DFT results

* monoclinic ArFeF$_{4}$ (P2$_{1}$/c): r2SCAN+U ΔE$_{f}$ -1.74 eV per atom
* rhombohedral Li$_{2}$AgFeCl$_{6}$ (R$\bar{3}$): r2SCAN+U largest local moment 4.05 μ_B, saturation magnetization 0.00 T, energy gain of the FM state over the most stable alternative spin configuration -9 meV per magnetic atom
* tetragonal manganese orthogermanate (Mn$_{2}$GeO$_{4}$) (I$\bar{4}$2d): r2SCAN+U cell volume per atom 13.2 Å^3/atom
* Ca2TiTaO6 (P21/m): r2SCAN+U cell volume per atom 11.9 Å^3/atom
* orthorhombic Ba$_{3}$Am$_{2}$O$_{5}$Te (Pmmm): DFT-r2SCAN ΔE$_{f}$ -2.83 eV per atom
* orthorhombic CsCoFeO$_{4}$ (P222$_{1}$): r2SCAN+U magnetic moment per atom 0.00 μ_B/atom
* K5Ni2Sn5As6 (P3m1): DFT-r2SCAN cell volume per atom 27.3 Å^3/atom
* orthorhombic LaEuMg (Fmmm): DFT-PBE mass density 4.94 g/cm^3, decomposition energy ΔE$_{d}$ (compound minus competing phases) 105 meV per atom, E$_{coh}$ 2.53 eV per atom, density of states at the Fermi level 1.40 per eV per atom